| Formula | Space group | System | Theory | Result |
|---|---|---|---|---|
| Mg2Cd2S3Se | Pmmm, no. 47 | - | MACE-MPA-0 (machine-learned potential) | transverse speed of sound in a polycrystal 2.807 km/s; elastic Debye temperature 341.6 K |
| Mg3Ni2Ga intermetallic | Fd-3m, no. 227 | Zn substitutional on Ga, 1 out of 4 | r2SCAN | density of states within about 0.4 eV of the Fermi level 0.466 states/eV per atom |